Calculated properties

Within r2SCAN+rVV10, face-centered cubic Al(111) on hexagonal LiPd(10-11) is found to have a work of separation of 2.78 J/m², a shortest distance across of 2.51 Å and a contact potential of 0.318 eV.
Ni(111) on YF3(010) (β-YF3 structure) was studied in r2SCAN+rVV10, where its spacing equals 2.22 Å.
Within r2SCAN+rVV10 with HSE06 band edges, the cubic BaSe(100)/cubic BaSnO₃(100) heterointerface is found to have a valence offset (film less substrate) of 1.72 eV and a conduction offset (film less substrate) of 1.80 eV.
Pm-3m PbTiO3(100) on P-3m1 La2O3(0001) was studied in r2SCAN+rVV10 with HSE06 band edges, where its valence offset (film less substrate) equals 0.557 eV and its conduction offset (film less substrate) equals -2.01 eV.
Within r2SCAN+rVV10 with HSE06 band edges, the trigonal Nd₂O₂Se(01-11)/tetragonal LaOF(100) heterointerface, coincidence cell 3 (remark: 4f levels left out) is found to have a valence offset (film less substrate) of 2.24 eV and a conduction offset (film less substrate) of -1.17 eV.
Within r2SCAN+rVV10, tetragonal Sr₃Ti₂O₇(001) on B1 MgO(100) is found to have a work of separation of 0.565 J/m², a shortest distance across of 2.19 Å and an interface dipole of -0.989 eV.
rhombohedral HgIn(01-12) on orthorhombic Pt₃Ge₂(101) was studied in r2SCAN+rVV10, where its work of separation equals 1.72 J/m², its shortest distance across equals 2.65 Å and its contact potential equals -1.16 eV.
Pt3W on amorphous SiO2 was studied in r²SCAN (remark: a learned potential made the glass), where its effective work function equals 4.85 eV, its work function of the parted electrode equals 5.06 eV and its unrelaxed work of separation equals 0.515 J/m².
Within r2SCAN+rVV10, P42/mnm MoO2(101) on P63/mmc Os(0001) is found to have a work of separation of 3.70 J/m² and a shortest distance across of 2.04 Å.
Within HSE06 + spin-orbit coupling, the InₓGa₁₋ₓAs (x = 0.0625)/AlₓGa₁₋ₓAs (x = 0.875) heterojunction (substrate: GaAs(001)) is found to have an electron barrier from the first layer into the second of 0.239 eV, a hole barrier from the first layer into the second of 0.535 eV, a computed first layer's gap of 1.19 eV and a computed second layer's gap of 1.96 eV.
Within r2SCAN+rVV10 with HSE06 band edges, the α-Li₂O(111)/rhombohedral Sb₂Te₃(0001) heterointerface is found to have a valence offset (film less substrate) of -0.744 eV and a conduction offset (film less substrate) of 5.71 eV.
Within r2SCAN+rVV10, tetragonal MnGa(001) on mullite-type Bi₂Al₄O₉(001), coincidence cell 2 (remark: this method failed a lab check: work of separation) is found to have a work of separation of 1.71 J/m².
cubic CdTe(110) on antifluorite Na₂O(110) was studied in r2SCAN+rVV10, where its work of separation equals 0.646 J/m², its shortest distance across equals 2.17 Å and its interface dipole equals 1.80 eV.
Within r2SCAN+rVV10, P63/mmc Sm(0001) on C2/m HgCdO2(100) (remark: this method failed a lab check: work of separation) is found to have a work of separation of 4.16 J/m².
Within r2SCAN+rVV10 with HSE06 band edges, the cubic SrZrO₃(110)/cubic RbBr(110) heterointerface, coincidence cell 3 is found to have a valence offset (film less substrate) of 0.124 eV and a conduction offset (film less substrate) of -0.387 eV.
Zr₃Mo on an a-Al₂O₃ substrate was studied in r2SCAN with HSE06 band edges (remark: a learned potential made the glass; doubtful), where its hole barrier equals 4.59 eV.
Within r2SCAN+rVV10, face-centered cubic Au(100) on tetragonal Ba₂ZrO₄(001) (remark: this method failed a lab check: work of separation) is found to have a work of separation of 0.853 J/m².
Within r2SCAN+rVV10, single-layer WS₂ on a HfTe₂ electrode is found to have a unrelaxed work of separation of 0.261 J/m², a spacing of 3.53 Å, a work function of the contact of 4.89 eV and a change of vacuum level on adding the sheet of -0.00633 eV.
Within r2SCAN+rVV10, R-3m B6As(0001) on P63/mmc MoTe2(0001) is found to have a work of separation of 0.770 J/m², a shortest distance across of 2.42 Å and an interface dipole of 0.185 eV.
Fm-3m BaTe(100) on R-3m BaSiF6(10-10) was studied in r2SCAN+rVV10, where its work of separation equals 0.388 J/m², its shortest distance across equals 2.64 Å and its interface dipole equals -0.161 eV.
Within r2SCAN+rVV10, Pnma Sn2S3(001) on P3221 SiO2(01-11) is found to have a shortest distance across of 1.99 Å.
BaCuScTe3 (space group Cmcm) was studied in r²SCAN, where its magnetic moment equals 0.00 μB/atom.
single-layer ZrS₂ on a NiSi₂(111) electrode was studied in r2SCAN+rVV10, where its unrelaxed work of separation equals 1.04 J/m², its spacing equals 2.33 Å, its work function of the contact equals 4.52 eV and its change of vacuum level on adding the sheet equals 0.781 eV.
Within r2SCAN+rVV10, P4/mmm NbRu(101) on F-43m BAs(100) (remark: this method failed a lab check: work of separation) is found to have a work of separation of 3.31 J/m².
Within HSE06 + spin-orbit coupling, the InₓAl₁₋ₓP (x = 0.5)/AlAs heterojunction (substrate: AlAs(001)) is found to have an electron barrier from the first layer into the second of 0.0137 eV, a hole barrier from the first layer into the second of -0.216 eV, a computed first layer's gap of 2.19 eV and a computed second layer's gap of 1.99 eV.
I-4 Cu2ZnSnS4(100) on F-43m BeTe(100) was studied in r2SCAN+rVV10 with HSE06 band edges, where its valence offset (film less substrate) equals -0.341 eV and its conduction offset (film less substrate) equals -1.40 eV.
Within r2SCAN+rVV10, hexagonal V₂AlC(0001) on hexagonal PbI₂(0001) [4H polytype] is found to have a shortest distance across of 2.61 Å and an interface dipole of 0.00505 eV.
Within r2SCAN+rVV10, tetragonal AlInAs₂(112) [zincblende (110)] on orthorhombic Ba₂ZnAs₂(110) is found to have a work of separation of 0.729 J/m², a shortest distance across of 2.48 Å and an interface dipole of 1.96 eV.
hexagonal AlB₂(10-11) on fcc Ni(110) was studied in r2SCAN+rVV10, where its work of separation equals 3.93 J/m², its shortest distance across equals 1.90 Å and its contact potential equals 0.210 eV.
Within r2SCAN+rVV10, Sn(100) on a LaAlO₃(10−14) substrate (remark: this method failed a lab check: a work of adhesion's change between two substrates) is found to have a work of separation of 0.780 J/m², a work of adhesion (at most twice the metal's surface energy) of 0.778 J/m² and a contact angle of 71.9 degrees.
hexagonal NiSb(10-10) on trigonal ZrS₂(0001) was studied in r2SCAN+rVV10 (remark: this method failed a lab check: work of separation), where its work of separation equals 0.307 J/m².
an orthorhombic NiGe(001) contact on tetragonal BiOF(001) was studied in r2SCAN+rVV10 with HSE06 band edges (remark: this method failed a lab check: a barrier's change between two metals on one substrate), where its electron barrier equals 0.707 eV and its hole barrier equals 3.50 eV.